DFT results

r²SCAN predicts that Na6Zn3(AsO4)4 in I-43d (element: Na) has a binding energy E_b of the least strongly bound sodium atom of 5.20 eV, a deintercalation potential of the least strongly bound Na atom of 5.20 V, an effective volume of the most weakly bound Na atom of -2.2 Å³ and a ΔM_tot of the cell on removal of one Na atom of 1 μB.